| crystal | space group | method | shear modulus G [GPa] | E-modulus [GPa] | experiment |
|---|---|---|---|---|---|
| YAu₈ | No. 139 | r2SCAN meta-GGA | 16 | 46 | - |
| CoO(OH) | No. 31 | r2SCAN meta-GGA | 152 | 372 | - |
| GdSc₄N₅ | No. 12 | r2SCAN meta-GGA | 147 | 352 | - |
| YFe₂B₂ | No. 139 | r2SCAN meta-GGA | 87 | 217 | - |
| Li2Si2O5 | P2/c | r2SCAN meta-GGA | 40 | 102 | Li2Si2O5 (amorphous): shear modulus 30 GPa, Young's modulus 81.1 GPa |
| CuNi₃O₄ | No. 65 | r2SCAN meta-GGA | 85 | 223 | - |
| CaRh₂As₂ | No. 139 | r2SCAN meta-GGA | 32 | 87 | - |
| Li₂TcF₆ | No. 162 | r2SCAN meta-GGA | 41 | 102 | - |